Computed values

With r2SCAN+rVV10, we obtain for O-deficient, Sb-doped monoclinic ZrO<sub>2</sub> (P21/c), 6.25% of cation sites holding Sb and 1.56% of O sites empty for charge neutrality (zero external stress, random alloy modelled by one Zr<sub>30</sub>Sb<sub>2</sub>O<sub>63</sub> SQS) an average effective coordination number of Sb of 4.6, a mean bond distance of Sb to its bonded neighbours of 2.147 Å, an average effective coordination number of Zr of 6.7, a mean bond distance of Zr to its bonded neighbours of 2.142 Å, an average effective coordination number of O of 3.4 and a mean bond distance of O to its bonded neighbours of 2.143 Å.
With HSE06-D3//r2SCAN+rVV10, we obtain for CO<sub>2</sub>/Si(100)-(2×1)-H (one H bonded to each dimer atom) (coverage 0.85 per nm², reacted: 1 of its O on 1 Si, its C on 1 Si, inserted into a surface bond, and in the surface 1 Si-Si bond opened) (remark: not checked against measurements; other products may be lower) an adsorption energy of the reacted state relative to the gas-phase molecule (negative if exothermic) of -0.30 eV.
Calculations on an H atom (neighbours Zn at 1.78 Å (which has 4 O), Zn at 1.80 Å (4 O), In at 2.09 Å (4 O); nearest O at 2.27 and 2.37 Å) with the most spin in its sphere at interstitial H (charge 0; as H on metal; nearest metals Zn at 1.8 Å, Zn at 1.8 Å, In at 2.1 Å, Zn at 2.9 Å and In at 3.5 Å) in amorphous In-Ga-Zn-O (In:Ga:Zn = 5:1:6) with HSE06 on r2SCAN geometries (remark: a learned potential made the glass; the structure isn't a minimum in HSE06; this form is never the stable one in HSE06) yield a spin-up minus spin-down s-electron count in the atomic PAW sphere of 0.173 electrons.
Calculations on C on N's site next to interstitial O in beta-Si3N4 [P63/m] (charge +2, spin 1/2, on the N site with 3 Si at a mean 1.73 Å, about C1 symmetry, nucleus: Si with 3 N at 1.70 to 1.72 Å and 1 C at 1.85 Å, 1.85 Å from the atom with the most spin) with HSE (remark: the isotropic part lacks core polarization) yield a weakest principal silicon-29 hyperfine coupling of 34.5 MHz, a median-magnitude eigenvalue of A(²⁹Si) of 36.6 MHz and a largest-magnitude principal value of the ²⁹Si hyperfine tensor of 42.6 MHz.
With transition-state theory on optB88-vdW//r2SCAN+rVV10, we obtain for H2O adsorbed on a full inhibitor layer of trimethoxy(propyl)silane (bound by Si(nPr)(OMe)3 + H* → SiC5H13O2* + CH4O; 1.6 per nm²) on amorphous Ta<sub>2</sub>O<sub>5</sub> film surface with an areal OH density of 4.7/nm² (1.27 nm² supercell) (remark: r2SCAN+rVV10 missed its lab check on layers' densities and losses; one patch of a glass that a learned potential made; the slab has a lower form) an Arrhenius desorption activation energy of the intact molecule at 250 °C of 0.44 eV, a log10 k<sub>des</sub> (k<sub>des</sub> in s⁻¹) for desorption of the intact molecule at 150 °C of 10.2, a log10 k<sub>des</sub> (k<sub>des</sub> in s⁻¹) for desorption of the intact molecule at 250 °C of 11.3, a log10 k<sub>des</sub> (k<sub>des</sub> in s⁻¹) for desorption of the intact molecule at 350 °C of 11.9 and a log10 k<sub>des</sub> (k<sub>des</sub> in s⁻¹) for desorption of the intact molecule at 450 °C of 12.4.
With LAK, we obtain for HfI<sub>3</sub> [P6<sub>3</sub>/mcm] (crystal structure from r2SCAN) (remark: without dispersion, so weakly bound layers or chains may lie too far apart) a resistivity–mean free path product for transport along a, constant-λ approximation of 217 ×10⁻¹⁶ Ω m², a resistivity–mean free path product for transport along c, constant-λ approximation of 30.0 ×10⁻¹⁶ Ω m² and a resistivity times electron mean free path (same λ for all states, from the directional mean of the conductivity) of 70.6 ×10⁻¹⁶ Ω m².
Calculations on an ordered monolayer of the thiol C4H10S (R-SH → RS* + ½ H2, R = butyl) on unmodified iridium (111) (3.93 molecules/nm², 1 per cell) with BEEF-vdW on rev-vdW-DF2 geometries (remark: this kind of calculation missed its lab check; such changes were mostly too negative) yield a Φ<sub>coated</sub> − Φ<sub>uncoated</sub> of -1.83 eV.
With rev-vdW-DF2//r2SCAN+rVV10, we obtain for the reaction Cl(g) → Cl(surface) on GaAs(110) + 8.9 Cl/nm² (adsorbed on the bare surface) (1.35 nm² surface cell) (remark: r2SCAN+rVV10 missed its lab check on metals; a rebuilt layer, which a real surface needn't reach) a ΔE<sub>r</sub> averaged over coverage from 0 to this value of -3.06 eV.